First-principles data

Task: estimate the HSE06 result for SrEuCu4O8 [I-4m2].
Answer: maximum on-site magnetic moment 5.97 μB and net magnetization 0.44 T